DFT results

A (110) film of MnRhTe (about 11 Å thick (on the ordered crystal's own axes)) was studied in r2SCAN meta-GGA, where its work function equals 4.5 eV.